DFT results

rev-vdW-DF2 run on the reaction Ti(cyclo[CCHCHCHCH])Cl3* → TiCl3* + cyclo[CCHCHCHCH]* on Al-terminated Al3Ti(110) finished: titanium-carbon distance in the activated complex (bond being broken) = 3.29 Å, imaginary frequency of the transition state (magnitude, rigid slab) = 54 cm^-1, net QTAIM charge on the adsorbate in the transition state = -2.47 e, zero-point energy correction to the forward activation energy = -0.03 eV
rev-vdW-DF2 run on reaction Ti(C6H6)* → Ti* + C6H6* on Al-terminated γ-TiAl(110) finished: titanium-carbon distance in the activated complex (bond being broken) = 4.12 Å, imaginary frequency of the transition state (magnitude, rigid slab) = 28 cm^-1, net QTAIM charge on the adsorbate in the transition state = 0.19 e, zero-point energy correction to the forward activation energy = 0.00 eV
rev-vdW-DF2 run on the reaction Ti(CH3)2* + H* → Ti(CH3)* + CH4* on Si-terminated C54-TiSi2(111) (remark: a lower path, on which other bonds change too, may exist) finished: titanium-carbon distance in the activated complex (bond being broken) = 2.22 Å, r(C···H) of the newly forming bond in the transition structure = 1.65 Å, imaginary frequency of the transition state (magnitude, rigid slab) = 793 cm^-1, net QTAIM charge on the adsorbate in the transition state = 0.39 e, zero-point energy correction to the forward activation energy = -0.06 eV
rev-vdW-DF2 run on reaction Ti(CH2)* → Ti* + CH2* on N/Ti-terminated TiN(100) finished: titanium-carbon distance in the activated complex (bond being broken) = 3.30 Å, imaginary frequency of the transition state (magnitude, rigid slab) = 58 cm^-1, net QTAIM charge on the adsorbate in the transition state = 0.43 e, zero-point energy correction to the forward activation energy = 0.08 eV